Simulation summary

Q: What does DFT-r2SCAN give for ZnInSnS4 [Imma]?
A: The average Bader volume per Zn atom is 14.2 Å^3, the average Bader volume per In atom is 15.0 Å^3, the average Bader volume per Sn atom is 17.2 Å^3 and the average Bader volume per S atom is 27.0 Å^3.

Q: What does DFT-r2SCAN give for BaRh4As2 [P4_2/mnm]?
A: The width of the hyperbolic region is 0.00 eV and the mean ε2 over 800–2500 nm (interband only, no Drude term) is 38.

Task: estimate the DFT-HSE06 result for Sr4MnFe3O12 [Im-3m].
Answer: calculated Eg (one spin channel) 2.04 eV

Q: What does DFT-r2SCAN give for La2Au3Sn [Pmm2]?
A: The Fermi-level density of states g(EF) in the presence of SOC is 0.54 per eV per atom.

Task: estimate the DFT-r2SCAN result for TiVIr2 [Cmcm].
Answer: density of electronic states at εF 0.55 per eV per atom

Q: What does DFT-r2SCAN give for Ba2Pd6AlGe [C2/m]?
A: The imaginary dielectric function ε2 (interband only) at 3 eV is 10 and the imaginary dielectric function ε2 (interband only) at 5 eV is 4.4.

Q: What does DFT-r2SCAN give for Sc4AuGaO [Cmcm]?
A: The ρλ figure of merit along the worst transport axis is 82.8 ×10⁻¹⁶ Ω m².

Task: estimate the r2SCAN+rVV10 result for C21H14N2O3 [P21].
Answer: atomic volume 9.8 Å^3/atom

Task: estimate the DFT-r2SCAN result for Cu3Ni3Te8 [R-3m].
Answer: Ni-projected spin moment magnitude from a calculation with spin-orbit coupling 0.38 μ_B and net spin magnetic moment including spin–orbit interaction 1.41 μB per formula unit

Q: What does DFT-r2SCAN give for Sr2MgSn8 [P4/mmm]?
A: The reflectivity at 450 nm is 76 %, the reflectivity at 550 nm is 80 %, the reflectivity at 633 nm is 81 % and the reflectivity at 650 nm is 81 %.

Q: What does DFT-r2SCAN give for Mg5IrAg [P4/mmm]?
A: The imaginary dielectric function ε2 (interband only) at 3 eV is 10 and the imaginary dielectric function ε2 (interband only) at 5 eV is 2.3.

Task: estimate the r2SCAN+rVV10 shifted to the HSE06 gap result for RbNCl [P2_1/c].
Answer: long-wavelength index of refraction 1.44, high-frequency dielectric constant 2.08, refractive index at 589 nm 1.45, Δn(λ → ∞) 0.036, birefringence (λ = 589 nm) 0.037 and Abbe number Vd 54